According to LDA, Hf2TiSiC4 in P3m1, No. 156 (at 8 GPa) has a mean atomic volume of 13 Å^3/atom.

According to r²SCAN, Al2Ir in Pmmm, No. 47 has a mean density of states in a window of roughly ±0.2 eV centred on E_F of 0.299 states/eV per atom, a G_H of 90.07 GPa, an E_VRH of 232.2 GPa, a polycrystalline Poisson's ratio ν (Hill average) of 0.289, an aggregate compressional wave velocity V_P of 5.615 km s⁻¹ and a v_t (polycrystal) of 3.058 km s⁻¹.

At the HSE06 level, ordered In0.25Ga0.75As0.75Sb0.25 in Pm, No. 6 shows a bulk elastic modulus of 61 GPa.

At the LDA level, NaBrCl2 in R-3m, No. 166 (remark: without LO-TO splitting) shows an ω_max(Γ) of 282 cm^-1.